DFT results

Calculations on FeIr2Al3 (P4/mmm) with DFT-PBEsol yield a bulk modulus of 232 GPa.
Calculations on niobium arsenide (I4_1md, #109) (+0.75% shear strain between [100] and [001]) with HSE03 yield an energy relative to the unstrained cell of 0.198 meV/atom and a shear stress of 0.548 GPa.